Simulation summary

r2SCAN with HSE06 band edges gives Sr substituting for La in hexagonal La2O3 (P-3m1) (in the growth that favours it most, with chemical potentials relative to the elements of -4.82 eV for Sr and -7.53 eV for La) (remark: not checked against measurements) an E_f(q = +1, EF = E_VBM) of 0.36 eV, an E_f(q = -1, EF = E_VBM) of 2.06 eV and a formation energy ΔEf with the Fermi level at the center of the bandgap of -0.58 eV.
PBE0-D3(BJ) gives gaseous GeMe3(OEt) a shortest Ge-C distance, centre to ligand of 1.935 Å, a largest Ge-C separation between central Ge and a ligand C of 1.946 Å, a central-atom-to-ligand Ge-O distance of 1.792 Å, an IAO net atomic charge on the central germanium atom of 1.22 e and a net atomic charge of the central germanium atom by Bader partitioning of 1.82 e.
ωB97M-V//ωB97X-D3(BJ) gives the reaction B(OH)2(g) + e⁻ → B(OH)⁺(g) + OH⁻(g) + e⁻ (remark: not checked against measurements) a thermochemical threshold at 0 K of 12.09 eV.
ωB97M-V/SMD//B3LYP-D4 with 12 explicit outer waters gives the aqueous-phase reaction [Zr(OH)2(H2O)6]²⁺ + C2H2O4 → [Zr(C2O4)(H2O)6]²⁺ + 2 H2O (ligand, in any protonation state: oxalate) (remark: not checked against measurements, and ωB97M-V/SMD's mean absolute error on binding constants is 1.8 log units) a common logarithm of the reaction equilibrium constant at 25 °C of 8.0 and a standard Gibbs energy of reaction (ΔrG°) at 25 °C of -45.8 kJ mol⁻¹.